Simulation summary

r2SCAN gives As<sub>2</sub>Ga<sub>7</sub>P<sub>3</sub>Sb<sub>2</sub> (R3m, No. 160) a volume of 23.3 Å³ per atom. HSE06 gives TiCuB (Cmcm) (-2.25% biaxial strain in the (001) plane) a volume of 10.5 Å³ per atom.